Relaxed structures from a DFT study of Ag on Zn's site next to N on O's site in ZnO (P63mc)

They can include metastable forms, forms that only their symmetry keeps from distorting, and reference structures, such as a clean host or a free molecule. Many lattices were held, and may come from another functional. Learned potentials proposed many of the starting structures, and made any amorphous part.

A supercell with the defect (1 Ag, 1 N, 69 O and 69 Zn atoms, charge +3, net moment 1 μB), relaxed in HSE06:
140
Lattice="0 11.2078 -5.2115 8.0885 -8.4059 -5.2115 -8.0885 -8.4059 -5.2115" pbc="T T T"
O 0 -3.739 -13.655
Zn -1.645 -4.566 -12.982
Zn 1.646 -4.566 -12.982
Zn 0 -1.864 -13.009
Zn -3.217 -1.844 -13.018
Zn 3.217 -1.843 -13.018
Zn 0 -7.062 -12.941
O 0 -13.073 -11.069
O -1.603 -10.286 -11.086
O 1.604 -10.286 -11.086
O 0 -7.479 -11.093
O -4.811 0.937 -11.059
O -1.587 0.926 -11.057
O 1.588 0.926 -11.057
O 4.811 0.937 -11.059
O -3.194 -7.511 -11.037
O 3.195 -7.511 -11.037
O -1.59 -4.688 -11.033
O 1.59 -4.687 -11.033
O -3.156 -1.877 -11.048
O 0 -1.893 -11.046
O 3.157 -1.876 -11.049
Zn 0.001 -9.338 -10.45
Zn 0 -14.922 -10.409
Zn -1.599 -12.162 -10.397
Zn 1.599 -12.162 -10.397
Zn -1.623 -6.537 -10.388
Zn 1.623 -6.537 -10.388
Zn -3.201 -3.735 -10.424
Zn 0 -3.731 -10.375
Zn 3.201 -3.734 -10.424
Zn -4.724 -0.907 -10.416
Zn -1.568 -0.927 -10.404
Zn 1.569 -0.927 -10.404
Zn 4.725 -0.907 -10.416
Zn -3.159 1.875 -10.432
Zn 0 1.882 -10.411
Zn 3.159 1.875 -10.432
Zn -6.129 2.085 -10.333
Zn 6.128 2.086 -10.333
O 0 -9.332 -8.491
O -4.843 -6.578 -8.453
O 4.843 -6.578 -8.453
O -6.461 -3.783 -8.477
O 6.461 -3.783 -8.478
O -3.246 1.851 -8.462
O 3.246 1.851 -8.462
O -1.633 4.639 -8.464
O 1.633 4.639 -8.464
O -4.846 4.701 -8.466
O 4.846 4.7 -8.466
O -1.601 -12.138 -8.448
O 1.602 -12.138 -8.448
O -3.213 -9.351 -8.433
O 3.214 -9.351 -8.433
O -1.614 -6.538 -8.431
O 1.615 -6.538 -8.431
O -3.24 -3.729 -8.444
O 0 -3.725 -8.399
O 3.241 -3.729 -8.444
O -4.826 -0.916 -8.449
O -1.585 -0.918 -8.423
O 1.585 -0.918 -8.423
O 4.826 -0.917 -8.449
O -6.423 1.927 -8.432
O 0 1.883 -8.436
O 6.424 1.927 -8.432
Zn -1.714 6.5 -7.904
Zn 1.714 6.5 -7.903
Zn -4.829 -10.273 -7.831
Zn -1.589 -10.278 -7.816
Zn 1.589 -10.278 -7.816
Zn 4.83 -10.273 -7.831
Zn -3.217 -7.49 -7.811
Zn 0 -7.482 -7.815
Zn 3.218 -7.49 -7.811
Zn -4.803 -4.742 -7.832
Zn -1.618 -4.674 -7.812
Zn 1.618 -4.674 -7.812
Zn 4.803 -4.742 -7.832
Zn -3.162 -1.868 -7.825
Zn 0 -1.869 -7.758
Zn 3.163 -1.868 -7.825
Zn -4.827 0.935 -7.771
Zn 4.827 0.935 -7.771
Zn -1.612 0.955 -7.823
Zn 1.612 0.955 -7.822
Zn -3.257 3.719 -7.846
Zn 0 3.748 -7.845
Zn 3.257 3.719 -7.846
Zn -6.091 -2.099 -7.714
Zn 6.092 -2.099 -7.714
O -6.465 -7.416 -5.86
O 6.465 -7.416 -5.86
O -4.866 -4.629 -5.872
O 4.867 -4.628 -5.872
O -3.255 -1.85 -5.854
O 3.256 -1.85 -5.854
O -3.341 3.646 -5.871
O 3.341 3.646 -5.871
O -1.951 6.376 -5.903
O 1.952 6.376 -5.902
O -3.252 -7.473 -5.838
O 0 -7.472 -5.846
O 3.252 -7.473 -5.838
O -1.636 -4.676 -5.829
O 1.637 -4.676 -5.829
O -1.619 0.951 -5.841
O 1.619 0.951 -5.841
O 0 3.796 -5.841
O 0 -1.881 -5.744
O 0.001 9.374 -5.594
Ag 0 6.617 -5.536
Zn -1.62 -6.553 -5.232
Zn 1.62 -6.553 -5.232
Zn -4.821 -6.467 -5.224
Zn 4.821 -6.466 -5.224
Zn 0 -3.8 -5.242
Zn -3.246 -3.715 -5.238
Zn 3.246 -3.715 -5.237
Zn -4.866 -0.946 -5.175
Zn -1.652 -0.908 -5.246
Zn 1.653 -0.908 -5.245
Zn 4.867 -0.947 -5.175
Zn -3.273 1.806 -5.213
Zn 3.273 1.806 -5.213
Zn 0 1.879 -5.236
Zn -1.752 4.501 -5.232
Zn 1.752 4.501 -5.232
N -0.004 8.492 -4.736
O -3.272 -3.712 -3.265
O 3.272 -3.712 -3.264
O 0 1.866 -3.258
O 0 -3.807 -3.191
O -1.626 -0.941 -3.226
O 1.627 -0.941 -3.226
Zn 0 -1.908 -3.027
Zn -1.609 0.94 -2.63
Zn 1.61 0.94 -2.63
Zn 0 3.712 -2.605
